1. hexagonal molybdenum monophosphide (space group No. 187), dissolved Ca, chemical potentials bounded by the elemental phases or spontaneous vacancy formation, competing compounds not considered: PBEsol on r²SCAN geometries (remark: the same calculation in r2SCAN missed its lab check; this route is in doubt) equilibrium activation energy of diffusion by Mo vacancies, from its most stable site (Mo-rich) 6.27 eV, equilibrium activation energy of diffusion by Mo vacancies, from its most stable site (P-rich) 4.75 eV